DFT results

According to HSE06@PBE, K2Te (space group Fm-3m) (+2% uniaxial strain along [001], other dimensions held) has a calculated Eg of 2.79 eV. According to r²SCAN, CdInMg6 (space group P-6m2) has a calculated Eg of 0.00 eV.